Compound  Symmetry  Method  N(E) within ~0.4 eV of EF [states/eV per atom]
Pt3Pd4NiSi8  Pm, No. 6  DFT-LDA  0.259